{"compound": "Ge2TeS6", "space_group": "Cmmm", "method": "r²SCAN+rVV10", "formation energy from the elements [eV atom⁻¹]": -0.12}